Calculated properties

| crystal | symmetry | functional | result |
|---|---|---|---|
| CrP2O7 | No. 4 | DFT (r2SCAN) | largest longitudinal piezoelectric strain coefficient 3.3 pC/N; largest longitudinal piezoelectric stress coefficient 0.39 C/m²; largest transverse coefficient e31,f of a clamped film 0.43 C/m²; hydrostatic piezoelectric coefficient 2.3 pC/N; least principal strain coefficient in a field along the polar axis -3.25 pC/N; largest piezoelectric shear coefficient 7.8 pC/N |
| brownmillerite (Ca2FeAlO5) | - | r2SCAN+U | largest longitudinal piezoelectric strain coefficient 3.9 pC/N; largest longitudinal piezoelectric stress coefficient 0.53 C/m²; largest transverse coefficient e31,f of a clamped film 0.98 C/m²; hydrostatic piezoelectric coefficient 1.9 pC/N; least principal strain coefficient in a field along the polar axis -3.9 pC/N; largest piezoelectric shear coefficient 7.6 pC/N |
| MnZrO3 | No. 161 | DFT (r2SCAN) | largest longitudinal piezoelectric strain coefficient 3.8 pC/N; largest longitudinal piezoelectric stress coefficient 0.48 C/m²; largest transverse coefficient e31,f of a clamped film 0.79 C/m²; hydrostatic piezoelectric coefficient 1.5 pC/N; least principal strain coefficient in a field along the polar axis -1.7 pC/N; largest piezoelectric shear coefficient 8.6 pC/N |
| K2CoV2O7 | No. 113 | r2SCAN+U | largest longitudinal piezoelectric strain coefficient 0.9 pC/N; largest longitudinal piezoelectric stress coefficient 0.02 C/m²; largest transverse coefficient e31,f of a clamped film 0.08 C/m²; hydrostatic piezoelectric coefficient 0.0 pC/N; largest piezoelectric shear coefficient 3.9 pC/N |
| Al3CrO6 | No. 146 | DFT (r2SCAN) | largest longitudinal piezoelectric strain coefficient 1.4 pC/N; largest longitudinal piezoelectric stress coefficient 0.50 C/m²; largest transverse coefficient e31,f of a clamped film 0.31 C/m²; hydrostatic piezoelectric coefficient 1.29 pC/N; least principal strain coefficient in a field along the polar axis 0.2 pC/N; largest piezoelectric shear coefficient 2.5 pC/N |
| MnGa2Se4 | I-4 | DFT (r2SCAN) | largest longitudinal piezoelectric strain coefficient 1.3 pC/N; largest longitudinal piezoelectric stress coefficient 0.07 C/m²; largest transverse coefficient e31,f of a clamped film 0.11 C/m²; hydrostatic piezoelectric coefficient 0.0 pC/N; largest piezoelectric shear coefficient 4.3 pC/N |